DFT results

| compound | space group | case | functional | remark | result |
|---|---|---|---|---|---|
| orthorhombic La4AsPTe2 | Pmm2, orthorhombic | -3% isotropic strain within the (001) plane | DFT-PBEsol | - | cell volume per atom 29 Å³/atom |
| β-Zn2V2O7 | C2/m | - | DFT-PBEsol | doubtful: it relaxed to a cell whose proportions differ from the given one's by over 8% | average electron effective mass 1.33 mₑ |
| tetragonal CuBa2F6 | I4/mmm, tetragonal | - | OFR2 | - | ΔEf -3.1 eV atom⁻¹ |
| orthorhombic indium antimonide | Cmcm, orthorhombic | -0.5% isotropic strain within the (010) plane | DFT (r2SCAN) | - | longest Sb bond length in the first coordination shell 4.018 Å; strain perpendicular to the (010) plane 0.282 % |